{"compound": "monoclinic KAgAu2Se2", "space_group": "C2/m, No. 12", "system": "temperature: 300, doping: 20", "method": "a constant relaxation time in r2SCAN with spin-orbit coupling", "S (n-type, 10²⁰ cm⁻³, 300 K, constant τ) [μV K⁻¹]": -69, "CRTA Seebeck coefficient α at a p-type carrier density of 10²⁰ cm⁻³ and 300 K [μV K⁻¹]": 95}